{"formula": "substrate-free 1L 1T-HfS2 containing an intralayer B interstitial", "xc": "rev-vdW-DF2", "remark": "a further charge may be stable", "lowest-energy charge state for a mid-gap Fermi level [e]": 1}
{"formula": "the reactant complex of the gas-phase protolysis YCl3 + HI → YCl2I + HCl", "case": "singlet", "xc": "ωB97X-D3(BJ)", "Y-Cl internuclear distance for the bond broken in going from reactants to products [angstrom]": 2.46, "Mayer bond order of the Y–Cl bond broken in the reaction": 0.97, "H-I internuclear distance for the bond broken in going from reactants to products [angstrom]": 1.61, "Mayer bond order of the H–I bond broken in the reaction": 0.95, "Y–I distance (bond formed in the reaction) [angstrom]": 3.06, "Mayer bond order of the new Y–I bond made by the reaction": 0.38}
{"formula": "α-cristobalite SiO2(101) surface with 4.9 single silanol groups per nm²", "case": "In atom (bonded to 2 C and Cl, and to O of the surface) of intact adsorbed InMe2Cl, coverage 0.61 per nm²", "xc": "r2SCAN+rVV10", "interatomic distance between bonded In and C atoms [angstrom]": 2.14, "interatomic distance between bonded In and Cl atoms [angstrom]": 2.49, "In–O bond length to the surface [angstrom]": 2.35, "height above the topmost non-hydrogen atom of the adsorbate-free surface [angstrom]": 1.8}
{"formula": "a-Ga-Zn-O (cation ratio Ga:Zn = 5:1)", "case": "Ga atom (bonded to 4 O; 3.28 Å from the defect) at an O vacancy (charge 0; the missing O was bonded to 3 Ga; nearest metals Ga at 1.6 Å, Ga at 1.7 Å, Ga at 2.3 Å, Ga at 3.2 Å and Ga at 3.3 Å)", "xc": "r2SCAN", "remark": "not checked against measurements; a learned potential made the glass; includes a lasting rearrangement of the glass; with the core hole its sign may differ", "Ga 1s XPS binding energy shift (initial-state approximation) referenced to the mean of all Ga sites in the defect-free film [eV]": -0.23, "initial-state Ga 1s core-level binding energy shift relative to the same atom in the defect-free structure [eV]": -0.29}
{"formula": "alpha-Al2O3", "sg": "R-3c", "case": "Hf on Al's site next to a vacancy of O, charge -1, spin 1, about C1 symmetry, nucleus: Al with 5 O at 1.88 to 2.02 Å, 3.02 Å from the atom with the most spin", "xc": "PBEsol on HSE06 geometries", "remark": "the ground state is unsure", "²⁷Al quadrupolar coupling constant [MHz]": -5.05, "net spin within the atom's Voronoi cell [electrons]": 0.105}
{"formula": "Ni(tmeda)Cl2/purge/Al(C2H5)3/purge thermal ALD process for NiAl on NiAl(100) (Al termination)", "case": "doses: 10 Pa for 2 s then 100 Pa for 10 s, with 5 s purges, tmeda: tetramethylethylenediamine", "xc": "a mean-field microkinetic model on RPBE//rev-vdW-DF2 (worse than guessing on published processes)", "remark": "this model missed its lab check; growth from the precursor alone may be false; the precursor already loosens a ligand as it lands; the model has no sink for the precursor's carbon, so any that stays limits growth; the precursor may be bound too weakly, as this method favours another spin; growth, off the film's composition, with solid C favoured; the amount may depend on the film's assumed reach; the co-reactant alone keeps depositing its own metal", "net number of Al atoms deposited per unit area per cycle at 400 °C [atoms/nm²]": 31, "net number of Ni atoms deposited per unit area per cycle at 400 °C [atoms/nm²]": 21}
{"formula": "a parallel bilayer of CdCl2 on HfSe2 in AbC AbC stacking", "case": "sites lettered from the bottom, anions in capitals, strained to a common lattice", "xc": "optB86b-vdW", "remark": "not checked against measurements", "VBM energy with the top-side vacuum level set to zero [eV]": -5.639, "conduction band edge with respect to the vacuum level above the slab [eV]": -5.055}
{"formula": "complexation equilibrium [La(H2PO4)(H2O)8]²⁺ + H2PO4⁻ ⇌ [La(H2PO4)2(H2O)7]⁺ + H2O in water", "case": "ligand, in any protonation state: phosphate", "xc": "ωB97M-V/C-PCM//B3LYP-D4 with no outer waters", "remark": "the same calculation in ωB97M-V/SMD missed its lab check", "log10 of the complex formation constant at 25 °C": 9.5}